## aminated (001) surface of monoclinic HfO<sub>2</sub> with 3.8 bridging NH<sub>2</sub> and 3.8 bridging OH groups per nm², C atom (in C4F5; bonded to 2 F and C; C-F 1.32 Å, C-C 1.33 Å) of reacted hexafluorobutadiene (split into C4F5 (on O) and F (on Hf)), surface concentration Γ = 0.95 nm⁻²
PBEsol ΔSCF on r2SCAN+rVV10 geometries results
remark: not checked against measurements; the surface is metastable, as it has a lower form; other products may be lower; less sure, as electrons probably drifted into a level that the hole pulls down
C 1s core-level shift (CLS) from the line of C with bonds to 2 F and to C in gas-phase C<sub>4</sub>F<sub>6</sub>: -2.13 eV

## (101) face of alpha-cristobalite SiO<sub>2</sub> carrying 4.9 hydroxyls per square nanometre as single silanols, C atom (in a molecule with no bond to the surface; bonded to H, 2 C and Ru; one of 5 alike) of intact adsorbed RuCpEt(CO)2, surface concentration Γ = 0.61 nm⁻²
HSE06 ΔSCF on r2SCAN+rVV10 geometries results
remark: not checked against measurements
core-level C 1s binding-energy shift (relative to C bonded to H, 2 C and Ru in gaseous RuCpEt(CO)2): -0.05 eV

## bare monoclinic ZrO2(-111), C atom (in C3H9OSi; bonded to 3 H and Si; one of 3 alike) of reacted SiMe3(OH) (split into C3H9OSi (on Zr) and H (on O)), coverage 0.75 per nm²
PBEsol ΔSCF on r2SCAN+rVV10 geometries results
remark: not checked against measurements; other products may be lower
core-level C 1s binding-energy shift (relative to C bonded to 3 H and Si in gaseous SiMe3(OH)): -0.69 eV